DFT results

When an O vacancy in BaSnSi₃O₉ (No. 188) (6k position, fractional coordinates 0.42, 0.28, 0.25) is calculated with r2SCAN with HSE06 band edges (remark: further charges may be stable), the trap level E_t − E_v (2+/0) is 2.57 eV and the trap depth E_c − E_t (2+/0) is 3.23 eV.

When a C₁₀H₈CoN₆O₄S₂(011) slab (No. 2) (outermost layer half a plane of S, subsurface half a plane of CN, half a plane of Co, half a plane of CN, half a plane of S and HO, from the bulk band edges) is calculated with r2SCAN+rVV10, the electron affinity is 4.55 eV.

When the (001) surface of DyCd3 (Cmcm) (ending in DyCd3 over DyCd3) is calculated with r2SCAN, the specific surface energy is 0.92 J/m².

When an Al vacancy in defect chalcopyrite CdAl₂Te₄ (No. 82) (2b position, fractional coordinates 0, 0, 0.5, optimal growth conditions for forming the defect) is calculated with r2SCAN+rVV10 with HSE06 band edges (remark: further charges may be stable), the energy of formation for net charge +3 with the electron chemical potential at the VBM is 0.98 eV, the energy of formation for net charge +2 with the electron chemical potential at the VBM is 1.30 eV, the energy of formation for net charge +1 with the electron chemical potential at the VBM is 1.83 eV, the energy of formation for net charge 0 with the electron chemical potential at the VBM is 2.36 eV, the energy of formation for net charge -1 with the electron chemical potential at the VBM is 2.93 eV and the energy of formation for net charge -2 with the electron chemical potential at the VBM is 4.16 eV.

We ran HSE06 on C on N's site in Ge3N4 (P31c) (site 2a at 0 0 0.3) and found that its trap level E_t − E_v (+/0) is 1.90 eV, its trap depth E_c − E_t (+/0) is 1.90 eV, its trap level E_t − E_v (0/−) is 2.18 eV and its trap depth E_c − E_t (0/−) is 1.61 eV.

When As on the Se site in rocksalt PbSe (in the growth environment that most promotes this defect) is calculated with r2SCAN+rVV10 with HSE06 band edges, the energy of formation for net charge 0 with the electron chemical potential at the VBM is 0.52 eV and the energy of formation for net charge -1 with the electron chemical potential at the VBM is 0.52 eV.

When Sb on the Sn site paired with H at an interstitial site in rutile SnO₂ is calculated with HSE06, the binding energy of the complex (positive = bound) for (Sb_Sn–Hᵢ) (q = +2) from Sb_Sn (q = +1) + Hᵢ (q = +1) is -0.36 eV.

We ran r2SCAN+rVV10 with HSE06 band edges on an As interstitial in luzonite-type In₀.₂₅Ga₀.₇₅As (in the growth environment that most promotes this defect) and found that its energy of defect formation with the Fermi level at the gap centre is 2.68 eV.

We ran r2SCAN on the (112) surface of V3B4 (Immm) (ending in B over VB) and found that its azimuthally averaged tensile surface stress is 3.6 N/m.

We ran HSE06 on Mg on In's site in AgIn2PSe2 (I-4m2) and found that its trap level E_t − E_v (0/−) is 0.06 eV and its trap depth E_c − E_t (0/−) is 0.80 eV.

When a self-trapped electron in Y4Al2O9 (P21/c) is calculated with r2SCAN (remark: the carrier may be free), the trapping energy E_trap is 0.40 eV, the energy level below the conduction band minimum is 1.95 eV and the lattice deformation energy is 1.55 eV.

We ran r2SCAN with HSE06 band edges on Cl on the Se site in RuAsSe (No. 4) (Wyckoff position 2a at (0.35, 0.88, 0.88), chemical potentials most favourable to the defect) (remark: further charges may be stable) and found that its energy of defect formation with the Fermi level at the gap centre is 0.96 eV.

When a CaFe₅O₇(001) slab (No. 63) (outermost layer O, subsurface Fe, from the bulk band edges) is calculated with r2SCAN+U, the ionization energy is 5.05 eV.

We ran r2SCAN+rVV10 on a Sn₄Se₃S₂(101) slab (No. 12) (outermost layer Sn₄Se₃S₂, subsurface Sn₄Se₃S₂) and found that its work function is 4.76 eV.

We ran r2SCAN on a Mg₆CrVO₈(001) slab (No. 123) (outermost layer MgCrO₂, subsurface Mg₂O₂) and found that its work function is 2.46 eV.

When a Ge₂Te₃(101̄0) slab (No. 162) (outermost layer 2 Te, subsurface Ge) is calculated with r2SCAN+rVV10, the work function is 4.72 eV.

We ran HSE06 on an O interstitial in low quartz (SiO₂) and found that its M_tot (q = +1) is 1 μB, its M_tot (q = 0) is 0 μB, its M_tot (q = -1) is 1 μB and its M_tot (q = -2) is 0 μB.

When a ScGe₃(001) slab (No. 63) (outermost layer ScGe₃, subsurface ScGe₃) is calculated with r2SCAN, the outward relaxation of surface Sc atoms relative to the slab center is -0.03 angstrom.

We ran r2SCAN+rVV10 on a Ba₂ErCl₇(102) slab (No. 14) (outermost layer 2 Cl, subsurface Cl) and found that its specific surface energy is 0.34 J/m².

When Mn on the In site in Ba₂BiInSe₅ (No. 36) is calculated with r2SCAN+rVV10 with HSE06 band edges, the number of singly occupied orbitals in the +1 charge state is 3, the number of singly occupied orbitals in the 0 charge state is 4 and the number of singly occupied orbitals in the -1 charge state is 5.

When Sb on the Se site in HfSe₃ (No. 11) (crystallographic site 2e at (0.61, 0.25, 0.83), synthesis conditions most favoring the defect) is calculated with r2SCAN+rVV10 with HSE06 band edges, the energy of formation for net charge +3 with the electron chemical potential at the VBM is 1.71 eV, the energy of formation for net charge +2 with the electron chemical potential at the VBM is 1.69 eV, the energy of formation for net charge +1 with the electron chemical potential at the VBM is 1.82 eV, the energy of formation for net charge 0 with the electron chemical potential at the VBM is 2.15 eV and the energy of formation for net charge -1 with the electron chemical potential at the VBM is 2.90 eV.

When the (001) surface of Ca3LaIr (C2/m) (ending in Ca over La) is calculated with r2SCAN, the azimuthally averaged tensile surface stress is 0.8 N/m.

We ran r2SCAN on Be on the Ga site paired with Ga on the As site in zincblende GaAs and found that its trap level E_t − E_v (+/0) is -0.06 eV, its trap level E_t − E_v (0/−) is 0.18 eV and its trap level E_t − E_v (−/2−) is 0.90 eV.

We ran HSE06 on Co on Zn's site in CaZn2Sb2 (P-3m1) and found that its trap level E_t − E_v (0/−) is 0.14 eV and its trap depth E_c − E_t (0/−) is 0.36 eV.